amorphous Si3N4 with 4.3 NH2 and 4.3 NH per nm², reaction NH2* + BuNH2 → C4H10N* + NH3 (BuNH2 = butylamine), 1.16 nm² cell by r²SCAN+rVV10 (remark: its edge-sharing tetrahedra may be unusually reactive; one patch of a glass that a learned potential made; the slab has a lower form) => length of the new Si-N bond in the product 1.72 Å
Si(100)-(2×1) surface with one NH₂ and one H per dimer and all NH₂ groups aligned on one side of the row, reaction N-H* + SiMe3(NMe2) → N-SiMe3* + HNMe2 (SiMe3(NMe2) = (dimethylamino)trimethylsilane), slab cell with a surface area of 1.18 nm² by r²SCAN+rVV10 => length of the new Si-N bond in the product 1.73 Å